formula & space group & case & functional & remark & result \\
\hline
Ti(NH)Cl2* → Ti(HCl)NCl* on N/Ti-terminated TiN(100) & - & - & r2SCAN+rVV10//rev-vdW-DF2 & the same calculation in rev-vdW-DF2 missed its lab check & reaction barrier measured from the adsorbed reactant 3.15 eV \\
monoclinic HfO2 & P21/c & Ta on Hf's site, charge -1, spin 1, about C1 symmetry, nucleus: Hf with 7 O at 2.06 to 2.24 Å, 4.04 Å from the atom with the most spin & r2SCAN on HSE06 geometries & - & N↑ − N↓ in the atom's Voronoi cell 0.010 electrons \\
bromellite (beryllium monoxide) & - & Ti substituting for Be & HSE & less sure for a partly filled d or f shell; the host's gap may be too narrow; this method missed its lab check & (-/4-) transition level above the valence band 9.00 eV; (-/4-) transition level below the conduction band 0.56 eV \\
the reaction HCOOH* + Br* → HCOO* + HBr* on Mo(110) precovered with 5.3 Br per nm² & - & 1.12 nm² cell & rev-vdW-DF2 & this method missed its lab check on clean surfaces' barriers; the layer rearranges into a higher form than its reference, and a lower one may exist & Ea relative to separately adsorbed reactants 1.35 eV; reverse barrier referenced to the products adsorbed separately 0.40 eV; ΔEa,app (covered − clean), with gas-phase reference states 1.16 eV \\
CH2CNH adsorbed on Si-terminated IrSi(011) (axes b < a < c) & - & - & rev-vdW-DF2 & this method missed its lab check & surface binding energy of the adsorbate, Eb (negative if bound) -2.52 eV; ΔE_form with CH4, NH3 and H2 gases as the energy reference 1.78 eV \\
In2O3 (amorphous) & - & In atom (bonded to 7 O; 2.79 Å from the defect) at interstitial H (charge +1; as a hydroxyl; nearest metals In at 2.5 Å, In at 2.5 Å, In at 2.7 Å, In at 2.8 Å and In at 2.9 Å) & r²SCAN & such values missed their lab check, which had only other elements; a learned potential made the glass & C_Q(¹¹⁵In) -143 MHz; asymmetry parameter of the nuclear quadrupole interaction 0.40 \\
antipolar orthorhombic (Pbca) ZrO2 with Al on 6.25% of the cation sites and compensating vacancies on 1.56% of the O sites & - & clamped to the polar phase's (111) plane at -3% biaxial strain, in its own lowest orientation, one quasi-random Zr30Al2O63 cell & r2SCAN+rVV10 & - & V/N_cation 32.45 Å^3; mean in-plane stress (tensile positive) -9.6 GPa \\
SiC & P63mc & slip by 1/3[2-1-10] on (0001), 4H polytype, in the shuffle set, under 2% tensile biaxial strain in the plane & PBEsol on r2SCAN geometries & not checked against measurements & unstable stacking fault energy γ_usf with relaxation only normal to the slip plane 3918 mJ/m² \\
monoclinic HfO2 (P21/c) with 3.12% of its metal sites occupied by Si and 3.12% of its O sites empty, the vacancies being uncompensated & - & stress-free, one quasi-random Hf31SiO62 cell & LDA & not checked against measurements & energy relative to the polar o-phase (Pca2_1) -59.5 meV per formula unit \\
α-cristobalite SiO2(101) with 4.9 single silanols per nm² & - & C atom (in a molecule with no bond to the surface; bonded to 3 H and C) of intact adsorbed BuOH, coverage 0.61 per nm² & PBEsol ΔSCF on r2SCAN+rVV10 geometries & not checked against measurements & core-level C 1s binding-energy shift (relative to C bonded to 3 H and C in gaseous BuOH) -0.19 eV \\
Si(100)-(2×1) with two H atoms per dimer, one at each end & - & C atom (in CH3O2; bonded to 2 H and 2 O) of reacted HCOOH (turned into CH3O2 (with H from the slab, on Si)), coverage 0.85 per nm² & PBEsol ΔSCF on r2SCAN+rVV10 geometries & other products may be lower & BE(C 1s) relative to E_vac of the surface prior to adsorption (single-line experimental calibration) 292.45 eV \\
solid In(C13H20N2O2)Cl (C13H20N2O2 has SMILES CC([O-])=CC(C)=NCCCN=C(C)C=C(C)[O-]) & - & molecular crystal, space group P-1, 4 formula units per primitive cell & rev-vdW-DF2 & - & calculated density 1.711 g/cm³ \\
amorphous InGaZnO4 with a low mass density of 4.75 g cm⁻³ & - & O atom (bonded to 1 In, 1 Ga and 1 Zn; 3.12 Å from the defect) at an O vacancy holding one H (charge -1; as H on metal; the missing O was bonded to 1 In and 3 Zn; nearest metals Zn at 1.7 Å, In at 2.0 Å, Zn at 2.3 Å, Zn at 3.1 Å and Zn at 3.2 Å) & HSE06 on r2SCAN geometries & such values missed their lab check; a learned potential made the glass; it may ionize in a larger cell; metals trap two of the electrons, and in HSE06 such forms are almost never as stable as charge +1 & ¹⁷O QCC (C_Q) 4.75 MHz \\
Cu2O(100) with 5.6 bridging OH per nm² (a model of copper's native oxide) & - & reaction [C2H5O]* + MoCl5 → Cl* + [C2H5O]MoCl4 at a full inhibitor layer of ethanol (bound by EtOH + OH* → C2H5O* + H2O; 5.6 per nm²), 1.43 nm² cell & rev-vdW-DF2//r2SCAN+rVV10 & not checked against measurements; from a constrained structure, not a true saddle; the adsorbed precursor is ionized, so this holds only at about one per cell & reaction barrier from the adsorbed state 1.13 eV \\
adsorbed CH3N(CH2)CHC(CH2)O on the Ni-terminated (100) surface of δ-Ni2Si (axis convention b < a < c) & - & - & RPBE//rev-vdW-DF2 & the same calculation in rev-vdW-DF2 missed its lab check & formation energy relative to CH4(g), H2O(g), NH3(g) and H2(g) 7.37 eV \\
argutite (germanium(IV) oxide) & - & Zr substituting for Ge, in its lowest form at each charge & r²SCAN & not checked against measurements & lowest eigenvalue of the elastic dipole tensor in charge state 0 (positive for lattice expansion) 11.0 eV; P2 (q = 0), elastic dipole tensor eigenvalue with P1 ≤ P2 ≤ P3 (positive for expansion) 19.4 eV; largest eigenvalue of the defect force-dipole tensor at charge 0 (positive when the defect expands the lattice) 22.9 eV \\
gas-phase dissociation TaCl5(PMe3) → TaCl4(PMe3) + Cl & - & - & ωB97M-V//ωB97X-D3(BJ) & not checked against measurements & BDE(0 K) 3.59 eV \\
O_i defect in amorphous Ga-Zn oxide, cation ratio Ga:Zn = 1:1 & - & at a site where it rests at charge 0 as a peroxide ion, with O bonded to Zn at 1.96 Å, Zn at 1.98 Å, and O bonded to Ga at 1.91 Å, Zn at 2.17 Å & r²SCAN & a learned potential made the glass; not checked against measurements, and a related check on crystals missed; one site in one model & (0/2-) transition level above the valence band 0.83 eV \\
Cl-terminated Si0.5Ge0.5(100)-(2×1) (one Cl per dimer atom) & - & recoil ejection of Cl from the surface, kick 25° from the outward normal at a random open azimuth to the Cl atom, which has 1 Cl-Ge bond to the surface and is outermost, 1.22 nm² cell at 0 K, one trajectory after a recoil of 4.577 eV & r2SCAN molecular dynamics & - & mag. moment on the Cl (atomic spheres, 12.35 fs) 0.00 μ_B; mag. moment on the Cl (atomic spheres, 27.36 fs) 0.00 μ_B; mag. moment on the Cl (atomic spheres, 45.75 fs) 0.00 μ_B; mag. moment on the Cl (atomic spheres, 72.04 fs) 0.45 μ_B; mag. moment on the Cl (atomic spheres, 102.73 fs) 0.51 μ_B; mag. moment on the Cl (atomic spheres, 142.47 fs) 0.53 μ_B \\
RuAl(110) with 4.0 F per nm² on the terrace & - & etch step *AlF + *F → AlF2(g) (the Al is an adatom, and takes F from the terrace), 1.00 nm² cell & r2SCAN+rVV10 & not checked against measurements; a higher saddle may lie on the way; its electronic state is in doubt; r2SCAN+rVV10's magnetism here may be an artefact & reverse activation barrier relative to the adsorbed products 0.58 eV \\
gas-phase reaction NbCl4(NCO) → NbCl4 + NCO & - & - & a collision-limit estimate on r2SCAN-D4//PBE0-D3(BJ) & not checked against measurements & log₁₀ of the upper-bound high-pressure-limit rate coefficient in s⁻¹ at 200 °C -16.2; log₁₀ of the upper-bound high-pressure-limit rate coefficient in s⁻¹ at 300 °C -10.1; log₁₀ of the upper-bound high-pressure-limit rate coefficient in s⁻¹ at 400 °C -5.8 \\
W(110) slab with a SiH3 adsorbate layer & - & 1.14 nm² cell & rev-vdW-DF2 & at best metastable in rev-vdW-DF2 & integral formation energy per adsorbate at 5.3 nm⁻², SiH4(g)/H2(g) references -2.35 eV; integral formation energy per adsorbate at 6.1 nm⁻², SiH4(g)/H2(g) references -2.14 eV; integral formation energy per adsorbate at 7.0 nm⁻², SiH4(g)/H2(g) references -1.78 eV \\
anatase TiO2 with 1 N for O and 1 interstitial H in 8 formula units & - & lowest arrangement found, stress-free, space group Cm, the ideal anatase cell's axes a ≤ b, single domain at 0 K and fixed strain & r2SCAN+rVV10 with PBEsol's Born charges and ε∞ & this method missed its lab check & avg. static dielectric constant κ 47.3; static dielectric constant along a 53.1; static κ along the b axis 61.2; zero-frequency relative permittivity for E ∥ c 27.7 \\
gas-phase dissociation SiH(NMe2) → Si(NMe2) + H & - & - & B2GP-PLYP-D3(BJ)//ωB97X-D3(BJ) & not checked against measurements & BDE(0 K) 3.12 eV \\
gas-phase dissociative electron attachment e⁻ + SiH2(nBu) → SiH(nBu) + H⁻ & - & - & B2GP-PLYP-D3(BJ)//ωB97X-D3(BJ) & not checked against measurements & thermochemical reaction threshold ΔE(0 K) 2.37 eV \\
a single Al adatom on one layer of pseudomorphic Al on Ru(0001) & - & - & RPBE & not checked against measurements; the added element's arrangement is assumed & activation energy for adatom hopping along the easiest direction 0.205 eV \\
ScCl2⁻ + NCO dissociation channel of gas-phase ScCl2(NCO)⁻ & - & - & ωB97M-V//ωB97X-D3(BJ) & not checked against measurements & dissociation energy D_0 5.49 eV \\
H-transfer step from adsorbed BH2F to the Rh(111) surface, BH2F* → BHF* + H* & - & - & rev-vdW-DF2 & this method missed its lab check; the path may rise further; only an estimate, as no saddle converged; further bonds break past the saddle & reaction barrier measured from the adsorbed reactant 0.00 eV; ETS − E(gas-phase reactant) -0.10 eV \\
gas-phase dissociation EtCOOH⁺ → CH3CH2CO2 + H⁺ & - & parent molecule: propionic acid & ωB97M-V//ωB97X-D3(BJ) & not checked against measurements & dissociation energy D_0 7.89 eV \\
AlH3(N(CH3)3) adsorbed on Al-terminated θ-CuAl2(001) precovered with 2.2 dmap per nm² & - & 1.83 nm² cell, dmap: 1-dimethylamino-2-propoxide & r2SCAN+rVV10//rev-vdW-DF2 & the same calculation in rev-vdW-DF2 missed its lab check on clean surfaces; the surface itself rearranges & surface binding energy of the adsorbate, Eb (negative if bound) -1.25 eV \\
rhombohedral dibismuth tritelluride & R-3m & Cl interstitial & HSE & a lower state may be missing; this method missed its lab check & highest stable charge state 1 e; minimum stable charge state -1 e \\
bcc tantalum Σ17(410)[001] symmetrical tilt grain boundary & - & - & GGA-PBEsol & the same calculation in r2SCAN missed its lab check & grain boundary formation energy 1.487 J m⁻² \\